According to PET-OMat-S (machine-learned potential), C2CrTaV (R3m, #160) has a single-crystal elastic constant C44 of 80.86 GPa, a ν_H of 0.301, a longitudinal sound velocity v_l (polycrystalline) of 6.459 km/s, an isotropic aggregate V_S of 3.448 km/s and a Debye temperature from elastic constants of 518.8 K.
According to MACE-MPA-0 (machine-learned potential), Zn3Zr2 (P4/mbm, #127) (remark: doubtful: the cell is unstable against strain in DFT) has a single-crystal elastic constant C44 of 71.51 GPa, a ν_H of 0.301, a longitudinal sound velocity v_l (polycrystalline) of 4.667 km/s, an isotropic aggregate V_S of 2.488 km/s and a Debye temperature from elastic constants of 314.9 K.
According to MEAM (force field), CoFe5Mn2 (P3m1, #156) has a single-crystal elastic constant C44 of 38.46 GPa, a ν_H of 0.373, a longitudinal sound velocity v_l (polycrystalline) of 5.425 km/s, an isotropic aggregate V_S of 2.438 km/s and a Debye temperature from elastic constants of 359.7 K.
According to EAM (force field), Pd2Pt3 (I4/mmm, #139) has a single-crystal elastic constant C44 of 81.87 GPa, a ν_H of 0.391, a longitudinal sound velocity v_l (polycrystalline) of 4.460 km/s, an isotropic aggregate V_S of 1.887 km/s and a Debye temperature from elastic constants of 258.5 K.